r²SCAN+rVV10 run on Si0.5Ge0.5(100), with OH on each dimer's Si and H on its Ge, on alternate sides of the row, etch step (*Ge)(*GeH)(*Si)Si(OH) + HF(g) + H2O(g) → (*Ge)(*Si)SiF(OH) + *GeH2 + H2O(g) (HF breaking the Si-Ge dimer bond, with H2O as the proton's relay), at the Si that starts bonded to O at 1.66, Si at 2.36, Ge at 2.40 and Ge at 2.46 Å, whose 2.46 Å bond breaks, 1.22 nm² cell (remark: one random arrangement of the alloy) finished: zero-point vibrational energy (ZPVE) correction to the coadsorption energy of the two unreacted molecules = 0.21 eV, zero-point energy correction to the reaction energy from separated reactants to separated products = 0.03 eV